Computed values

Task: estimate the DD-RSH-CAM result for a Pb substitutional on Zn in MgZnO2 in Pmc2_1, orthorhombic (alloy with ordered site occupancies).
Answer: emission FWHM at 300 K for electron capture in charge state +2 0.70 eV

Task: estimate the PW6B95-D3(BJ)//ωB97X-D3(BJ) result for the gas-phase insertion HfI4 + SiF2 → Hf(SiF2I)I3 (remark: the same calculation in ωB97M-V missed its lab check on transition metals' reaction enthalpies; the bond is only partly broken in the product).
Answer: enthalpy change from reactants to products at 298 K -47.6 kJ mol⁻¹

Q: What does HSE06 ΔSCF on r2SCAN+rVV10 geometries give for a surface Hf atom (bonded to 6 O, and to F of the adsorbate; 1.3 Å below the adsorbate-free surface's top heavy atom) beside reacted CF2 (split into CF (on Hf and O) and F (on Hf)) on clean m-HfO2(-111) (surface coverage 0.76 nm⁻²) (remark: its lab check passed, but had no case like this; its calibration, in a metal, may not carry over; other products may be lower; less sure for a transition metal in a compound)?
A: The BE(Hf 4f7/2) relative to E_vac of the surface prior to adsorption (single-line experimental calibration) is 21.42 eV.

Task: estimate the r2SCAN result for a Ga atom (bonded to 5 O at 1.83 to 2.14 Å) in amorphous indium gallium zinc oxide with an atomic ratio of In:Ga:Zn = 4:1:1 (defect-free quenched configuration #7) (remark: such values missed their lab check; a learned potential made the glass).
Answer: ⁷¹Ga C_Q -15.1 MHz and η_Q 0.29

Task: estimate the HSE06 on r2SCAN geometries result for an O atom (bonded to 4 In; 3.19 Å from the defect) at an O vacancy (charge 0; the missing O was bonded to 3 In; nearest metals In at 1.6 Å, In at 2.2 Å, In at 2.6 Å, In at 2.8 Å and Ga at 3.0 Å) in amorphous In-Ga oxide (In:Ga = 3:1) (remark: such values missed their lab check; a learned potential made the glass).
Answer: C_Q(¹⁷O) 3.94 MHz

Task: estimate the RPBE//r2SCAN+rVV10 result for reconstructed SiO2 (α-cristobalite) (101) with NH2, after replacing 0.6 NH2 per nm² by F (surface unit cell of 1.63 nm²) (remark: the surface is metastable, as it has a lower form).
Answer: ΔV_vac relative to the unmodified surface, referenced to the bulk-like potential in the slab interior 0.25 eV

Q: What does r2SCAN give for Ti transport along the (20-21)/[1-210] symmetric tilt grain boundary in hexagonal close-packed Ru (remark: this method missed its lab check)?
A: The energy of the segregated solute minus that at its most stable site in bulk Ru is -0.49 eV.

Q: What does r2SCAN-D4//ωB97X-D3(BJ) give for the reactant complex of the gas-phase ligand exchange ScCl3 + GeH4 → ScHCl2 + GeH3Cl (singlet) (remark: not checked against measurements)?
A: The relative enthalpy at 298 K (vs. separated reactants) is -40.3 kJ mol⁻¹.

Task: estimate the harmonic transition-state theory on r2SCAN+rVV10//rev-vdW-DF2 result for the reaction Ni(tmeda)Cl2* + Si* → Ni(tmeda)Cl* + SiCl* on Ni/Si-terminated NiSi(111) precovered with 2.6 Si per nm² (1.54 nm² cell, tmeda: tetramethylethylenediamine) (remark: the same calculation in rev-vdW-DF2 missed its lab check on clean surfaces' barriers; an adsorbed state may be short-lived; may be too fast, as any rise to the separated fragments isn't counted; further bonds break past the saddle).
Answer: log10 of the site-normalized forward rate constant in s⁻¹ at unit coverages, 200 °C 4.2, log10 of the site-normalized forward rate constant in s⁻¹ at unit coverages, 300 °C 5.7 and log10 of the site-normalized forward rate constant in s⁻¹ at unit coverages, 400 °C 6.7

Q: What does DD-PBE0 on HSE06 geometries give for S on N's site next to Zr on Al's site in wurtzite AlN in P63mc (charge 0, spin 1, about C3v symmetry, nucleus: Zr with 4 N at 2.12 to 2.46 Å and 1 S at 2.43 Å, part of the defect and with the most spin) (remark: hardly checked against measurements for such a metal; much of the isotropic part may be the PAW potential's error; the isotropic part is numerically unsure by about 3 MHz; the orbital term is left out, and may be large; the isotropic part lacks core polarization)?
A: The ⁹¹Zr Fermi contact term A_iso is 79.4 MHz.

Q: What does r2SCAN ΔSCF on r2SCAN+rVV10 geometries give for a Ga atom (in C2H6Ga; bonded to 2 C, and to Ge of the surface) of reacted GaMe3 (split into C2H6Ga (on Ge) and CH3 (on Ge)) on 2×1-reconstructed Ge(100) slab with both atoms of every dimer singly H-terminated (surface coverage 0.78 nm⁻²) (remark: not checked against measurements; other products may be lower)?
A: The ΔBE(Ga 2p3/2) relative to Ga bonded to 3 C in GaMe3(g) is -1.23 eV, the initial-state Ga 2p3/2 binding energy shift vs. Ga bonded to 3 C in gas-phase GaMe3 is 0.96 eV and the screening part of the Ga 2p3/2 shift with respect to Ga bonded to 3 C in gaseous trimethylgallium is -2.19 eV.

Q: What does r2SCAN give for a Si vacancy near the interface of HfO2/SiO2 on Si0.75Ge0.25(001) strained to Si (7.3 Å into the Si0.75Ge0.25 from interface 4, the lower (001) face of Si0.75Ge0.25 against SiO2, at a site bonded to 1 Ge + 3 Si) (remark: one site in one model; a nearby site is lower; a lower state of another sort isn't counted; includes a wider rearrangement of the stack; not converged with the cell's size; the same calculation in HSE06 missed its lab check)?
A: The trap energy E_T − E_V for the 0/-1 transition, with respect to the Si0.75Ge0.25 valence band is 0.13 eV and the trap energy E_T − E_V for the -1/-2 transition, with respect to the Si0.75Ge0.25 valence band is 0.32 eV.

Q: What does DD-r2SCAN give for the complex formed by a Si substitutional on Al and a Ga substitutional on Al in alpha-Al2O3 in R-3c, rhombohedral (lowest-energy configuration for each charge state) (remark: not checked against measurements)?
A: The minimum eigenvalue of the elastic dipole tensor P(q = +1), electron chemical potential at the VBM (positive for a defect that expands the host) is -3.0 eV, the elastic dipole tensor, middle principal component, q = +1, E_F at VBM, positive if the defect expands the lattice is -2.3 eV and the highest elastic dipole principal value for the defect with charge +1, Fermi level at the top of the valence band (expansion positive) is 5.4 eV.

Task: estimate the PBEsol on r2SCAN geometries result for Pt solute in Ni3Si in Pm-3m, cubic (chemical potentials bounded by the elemental phases or spontaneous vacancy formation, competing compounds not considered) (remark: not checked against measurements).
Answer: Q_int (equilibrium, Ni-rich, from the most stable site) 4.98 eV and Q_int (equilibrium, Si-rich, from the most stable site) 5.68 eV

Task: estimate the optB86b-vdW on r2SCAN geometries result for a Pt substitutional on Ta in TiTaN2 in I4_1/amd, tetragonal (alloy with ordered site occupancies) (remark: not checked against measurements).
Answer: Pt impurity formation energy, referenced to bulk Pt and bulk Ta 4.79 eV

Q: What does RPBE ΔSCF on r2SCAN+rVV10 geometries give for a C atom (bonded to 3 H and N; one of 4 alike) of intact adsorbed SiH2(NMe2)2 on (111) surface of iridium with 25% of its fcc hollows occupied by oxygen in a 2×2 superstructure (surface coverage 0.98 nm⁻²) (remark: not checked against measurements; at best metastable, as a reacted form is lower)?
A: The core-level C 1s binding-energy shift (relative to C bonded to 3 H and N in gaseous SiH2(NMe2)2, after adding the adsorbate-free surface's work function) is -0.37 eV.

Task: estimate the harmonic transition-state theory on RPBE//rev-vdW-DF2 result for the reaction TiCpCl3* → TiCpCl2* + Cl* on Si-terminated C54-TiSi2(111) precovered with 13.9 H per nm² (1.36 nm² surface supercell) (remark: the surface itself rearranges; may include a further rebuilding of the surface; may be too fast, as any rise to the separated fragments isn't counted; the reactant is unbound in this method, so this means little).
Answer: lg(k_fwd/s⁻¹) at 200 °C -2.4, lg(k_fwd/s⁻¹) at 300 °C 0.0 and lg(k_fwd/s⁻¹) at 400 °C 1.8

Task: estimate the r2SCAN+rVV10 with HSE06 band edges + a hydrogenic model with r2SCAN's band mass result for a Bi substitutional on Se in rock-salt PbSe in Fm-3m, cubic (remark: spin-orbit coupling matters here, and is left out; this method missed its lab check).
Answer: (−/0) acceptor level above the valence band 0.00 eV and (−/0) acceptor level below the conduction band 0.72 eV

Q: What does DD-RSH-CAM give for interstitial Mg in Al4Sb3As in P-43m (an ordered alloy) (remark: a lower state may be missing; the guest may have taken a host atom's site; spin-orbit coupling matters here, and is left out; this method missed its lab check)?
A: The (0/2+) transition level above the valence band is 0.87 eV and the (0/2+) transition level below the conduction band is 0.60 eV.

Task: estimate the HSE06 on r2SCAN geometries result for an O atom (bonded to 1 Ga and 2 Zn at 1.79 to 1.93 Å) in amorphous Ga-Zn oxide (Ga:Zn = 1:2) (defect-free, quenched sample 6) (remark: such values missed their lab check; a learned potential made the glass).
Answer: C_Q(¹⁷O) 4.80 MHz

Q: What does DD-PBE0 on HSE06 geometries give for a S substitutional on O in β-Ga2O3 (q = +3, S = 1/2, 3-fold coordinated O site with a mean Ga–O distance of 1.91 Å, approximate C1 symmetry) (remark: this charge is never the stable one)?
A: The total gallium spin population is 0.01 electrons, the total oxygen spin population is 0.39 electrons and the total sulfur spin population is 0.60 electrons.

Task: estimate the r2SCAN ΔSCF result for the complex formed by a Na substitutional on Mg and a Ga substitutional on Mg in B1 MgO (charge 0, atom: O with 1 Ga at 2.00 Å, 4 Mg at 2.02 to 2.20 Å and 1 Na at 2.22 Å, 2.0 Å from the defect) (remark: such values missed their lab check).
Answer: binding-energy shift of the O 1s photoemission peak from its position in the defect-free material 0.04 eV, O 1s initial-state CLS vs. defect-free bulk 0.24 eV and final-state contribution to the O 1s core-level shift relative to the perfect crystal -0.20 eV

Task: estimate the r2SCAN result for an O atom (bonded to 3 Ga; 3.01 Å from the defect) at interstitial H (charge +1; as a hydroxyl; nearest metals Ga at 2.4 Å, Ga at 2.4 Å, Ga at 2.4 Å, Ga at 2.5 Å and Ga at 2.9 Å) in amorphous oxide of Ga and Zn in the atomic ratio 5:1 (remark: not checked against measurements; a learned potential made the glass; without the cell's charged background, about 0.2 eV higher per unit of positive charge; with the core hole its sign may differ).
Answer: initial-state oxygen 1s core-electron binding energy minus its mean value in the film without defects 0.44 eV and defect-induced initial-state shift in the O 1s binding energy of the same atom -0.03 eV

Task: estimate the ωB97M-V with measured sublimation enthalpies and rev-vdW-DF2's formation energy of the solid result for the reaction 1/2 [ScCl3]2(g) + SiCl4(g) + 7/2 H2(g) → ScSi(s) + 7 HCl(g) (remark: this method missed its lab check).
Answer: reaction enthalpy ΔH at T = 298 K 6.41 eV

Task: estimate the HSE06 on r2SCAN geometries result for a Ga atom (bonded to 4 O; 2.33 Å from the defect) at interstitial H (charge -1; as a hydroxyl; nearest metals Ga at 2.3 Å, Ga at 2.6 Å, Zn at 2.6 Å, Ga at 2.7 Å and In at 2.9 Å) in amorphous In-Ga-Zn oxide (In:Ga:Zn = 3:2:1) (remark: such values missed their lab check; a learned potential made the glass; it may ionize in a larger cell; metals trap two of the electrons, and in HSE06 such forms are almost never as stable as charge +1).
Answer: ⁷¹Ga C_Q 26.1 MHz

Task: estimate the r2SCAN+rVV10 result for GeH4 adsorbed on a free-standing hexagonal BN monolayer (molecularly adsorbed at 0.74 per nm²) (remark: not checked against measurements).
Answer: E_slab+ads − E_slab − E_ads,free -0.20 eV

Task: estimate the binary-encounter-Bethe (BEB) theory on G0W0 levels//ωB97X-D3(BJ) result for gaseous HNC (name: hydrogen isocyanide) (remark: not checked against measurements).
Answer: electron impact energy at maximum σ_ion 82 eV

Q: What does HSE06 give for As on C's site next to Be on C's site in C in Fd-3m (charge 0, spin 1/2, about C3v symmetry, nucleus: C with 4 C at 1.53 to 1.54 Å, 6.2 Å from the atom with the most spin, mean of 3 alike)?
A: The ¹³C hyperfine tensor eigenvalue with the smallest absolute value is 3.83 MHz, the intermediate-magnitude principal value of the ¹³C hyperfine tensor is 3.88 MHz, the largest-magnitude principal value of the ¹³C hyperfine tensor is 6.57 MHz and the part of the ¹³C hyperfine constant a_iso due to core-electron spin polarization is -0.77 MHz.

Task: estimate the binary-encounter-Bethe (BEB) theory on G0W0 levels//ωB97X-D3(BJ) result for gaseous GeF4(NH3) (name: amminetetrafluorogermanium) (remark: not checked against measurements).
Answer: total EI cross section (200 eV) 9.16 Å², total EI cross section (500 eV) 5.95 Å² and total EI cross section (1000 eV) 3.76 Å²

Task: estimate the r2SCAN result for a Zn atom (bonded to 4 O at 1.93 to 2.05 Å) in amorphous In-Ga-Zn oxide (In:Ga:Zn = 3:1:1) (defect-free, quenched sample 7) (remark: such values missed their lab check; a learned potential made the glass).
Answer: QCC C_Q for Zn-67 -19.7 MHz and η_Q 0.82

Q: What does HISS give for N on Si's site with added H near the interface of SiO2 on Si0.75Ge0.25(001) strained to Si (8.1 Å into the Si0.75Ge0.25 from interface 1) (remark: one site in one model; the passivant doesn't stay bonded at the defect; not checked against measurements)?
A: The energy change upon passivation, with atoms supplied by or released as H2 molecules and the Fermi energy at the center of the Si0.75Ge0.25 bandgap (negative when exothermic) is -0.56 eV.

Task: estimate the DD-PBE0 on HSE06 geometries result for the complex formed by an O vacancy and a Ta substitutional on Hf in HfZrO4 in Pc, monoclinic (polar orthorhombic phase, Hf and Zr in alternate (001) planes, charge 0, spin 1/2, on the O site with 2 Hf and 2 Zr at a mean 2.19 Å, about C1 symmetry, nucleus: O with 2 Zr at 2.02 to 2.18 Å and 1 Hf at 2.08 Å, 3.5 Å from the atom with the most spin).
Answer: a_iso(¹⁷O) -12.1 MHz, axial component of the ¹⁷O hyperfine tensor, (A∥ − A_iso)/2 -2.61 MHz, quadrupolar coupling constant χ of oxygen-17 1.68 MHz and Voronoi spin population of the atom 0.034 electrons